Within r2SCAN meta-GGA, Ti2MnRh3 in Cmmm, orthorhombic is found to have a mean Bader basin volume (Ti) of 9.3 Å³, a mean Bader basin volume (Mn) of 11.1 Å³ and a mean Bader basin volume (Rh) of 19.0 Å³. Within r2SCAN meta-GGA, Ho2AlSi2 in Immm, orthorhombic (remark: metallic, and in good metals electrons carry most of the heat) is found to have an electronic thermal conductivity by Wiedemann Franz at 300 K of 30 W/(m K), a bulk over shear modulus of 1.46, a longitudinal sound speed of 5.17 km/s, a transverse sound speed of 3.10 km/s, a mean sound speed of 3.43 km/s, a Debye temperature of 376 K and a minimum lattice thermal conductivity of 0.86 W/(m K). Within r2SCAN with spin–orbit coupling, CaWO4 in I41/a is found to have a valence spin splitting of 0.00 meV, a valence spin splitting coefficient α of 0.00 eV Å, a conduction spin splitting of 0.00 meV and a conduction spin splitting coefficient α of 0.00 eV Å. Within r2SCAN+rVV10, TaNiTe2 in Pmna, orthorhombic is found to have a mean Bader charge (Ni) of -0.31 e, a mean Bader charge (Ta) of 1.21 e and a mean Bader charge (Te) of -0.45 e.